{"compound": "GaN", "system": "manganese substituting for gallium neighboring an interstitial fluorine atom, charge -1, spin 2, about Cs symmetry, nucleus: Ga with 4 N at 1.89 to 1.96 Å, 3.22 Å from the atom with the most spin, mean of 2 alike", "method": "r2SCAN on HSE06 geometries", "quadrupole coupling eQVzz/h of ⁶⁹Ga [MHz]": -13.0, "net spin on the atom (in its Voronoi cell) [electrons]": 0.009}
{"compound": "beta-Ga2O3", "space_group": "C2/m", "system": "vanadium (V, which isn't a vacancy) on Ga's site, charge 0, spin 1, on the Ga site with 6 O at a mean 2.00 Å, about Cs symmetry, nucleus: Ga with 6 O at 1.94 to 2.08 Å, 3.11 Å from the atom with the most spin, mean of 2 alike", "method": "DD-PBE0 on HSE06 geometries", "quadrupole coupling eQVzz/h of ⁶⁹Ga [MHz]": 11.0, "net spin on the atom (in its Voronoi cell) [electrons]": 0.002}